First-principles data

With transition-state theory on rev-vdW-DF2//r2SCAN+rVV10 (no better than guessing on published processes), we obtain for the initial uptake of SiH2I2 with no inhibitor on clean TiN(100) slab versus an a-Si3N4 slab with mixed termination (4.3 NH2 + 4.3 NH per nm²) (precursor at 10 Pa) (remark: this method missed its lab check on sticking probabilities; first steps on ideal surfaces, not a film's selectivity; one patch of a glass that a learned potential made; the limits are for a further step that takes 1 s or no time; the slab has a lower form; this approach missed its lab check on selectivity; uptake on TiN(100) may be too high) a log₁₀ of uptake rate on TiN(100) over Si3N4 (lower limit, 400 °C) of 1.2, a log₁₀ of uptake rate on TiN(100) over Si3N4 (lower limit, 550 °C) of -1.0, an upper limit of lg(R_TiN(100)/R_Si3N4) at T = 400 °C of 3.1 and an upper limit of lg(R_TiN(100)/R_Si3N4) at T = 550 °C of 3.5.